r2SCAN+rVV10 with PBEsol's Born charges and ε∞ predicts that MgO:Be (rock salt, 8 Be_Mg in 16 f.u.) (lowest-energy configuration found, zero stress, space group P1, pseudocubic axes a ≤ b ≤ c, single-domain response at 0 K and constant strain) (remark: this method missed its lab check; the rock-salt cell is probably only metastable; the rock-salt cell is far from its ideal form; r2SCAN+rVV10 misses the rise in permittivity seen in real (Be,Mg)O films) has an avg. static dielectric constant κ of 10.1, a static relative permittivity along the a axis of 11.4, an ε_b(0) of 9.47 and a static ε_r along c of 9.47. DFT (r2SCAN) gives P-doped Σ7 (21-30)[0001] symmetric tilt grain boundary of hcp Ru (X_Ru substitutional at the GB, distance to GB plane 1.1 Å, one X atom per 0.61 nm²) (remark: this method missed its lab check) a ΔE_seg (bulk Ru substitutional reference, negative = exothermic segregation) of -1.40 eV. LAK on r2SCAN geometries gives Se-doped InP (F-43m, 3.1×10²⁰ cm⁻³, 1.56% of P sites substituted) (without spin-orbit coupling, r2SCAN+rVV10 cell size and shape kept as before doping, periodically spaced neutral dopants) (remark: the same calculation in HSE06 missed its lab check; the sampled k-points may miss some valleys) an absorption-edge upshift ΔE (undoped host + jellium, same electron concentration n) of 0.806 eV, an optical effective mass of the undoped host with the same number of electrons added in a jellium background of 0.280 m_0 and an unscreened ħω_p (undoped host, same electron count, jellium background) of 1.23 eV. DFT (r2SCAN) gives OsO2 (osmium(IV) oxide) (P4_2/mnm) (crystal structure from r2SCAN) a resistivity–mean free path product for transport along a, constant-λ approximation of 15.6 ×10⁻¹⁶ Ω m², a resistivity–mean free path product for transport along c, constant-λ approximation of 19.3 ×10⁻¹⁶ Ω m² and a ρλ product (constant mean free path, from the direction-averaged conductivity) of 16.7 ×10⁻¹⁶ Ω m². scalar-relativistic r2SCAN predicts that the silicon–chlorine neutral-atom pair in isolation (lowest-energy spin-unrestricted solution found) has a difference between the numbers of majority- and minority-spin electrons at 0.4 Å of 3, a difference between the numbers of majority- and minority-spin electrons at 0.45 Å of 3, a difference between the numbers of majority- and minority-spin electrons at 0.5 Å of 3, a difference between the numbers of majority- and minority-spin electrons at 0.6 Å of 1, a difference between the numbers of majority- and minority-spin electrons at 0.7 Å of 1 and a difference between the numbers of majority- and minority-spin electrons at 0.8 Å of 1. LC-ωPBE-D3(BJ)/SMD//B3LYP-D4 predicts that the aqueous cleavage of the Si-O bond of Si(OSiH3)(OH)2-OSiH3 (a cluster model of SiO2) by H3PO4 with H3O⁺ (3 further explicit waters, etchant at 1 mol/L, its parts already together, associative path) (remark: this method missed its lab check; the change with temperature is unreliable) has a common logarithm of the transition-state theory (TST) rate per bond per second with 1 molar pre-associated etchant at 80 °C of 1.7 and a common logarithm of the transition-state theory (TST) rate per bond per second with 1 molar pre-associated etchant at 160 °C of 1.8. r2SCAN+rVV10 gives the reaction Ge-H* + aniline → Ge-NHPh* + H2 on H/Si0.5Ge0.5(100)-(2×1) (two H per dimer, one on each atom) (1.22 nm² of surface per supercell) (remark: this method missed its lab check on barriers; from a constrained structure, not a true saddle; one random arrangement of the alloy) an activation barrier from the adsorbed state of 2.04 eV and an E_TS − E(separated reactants) of 1.64 eV. r2SCAN-D4//ωB97X-D3(BJ) predicts that the gas-phase dissociative ionization e⁻ + MoCl3(NH2) → MoCl2(NH2)⁺ + Cl + 2 e⁻ (remark: not checked against measurements) has a thermochemical threshold E_th(0 K) of 11.66 eV.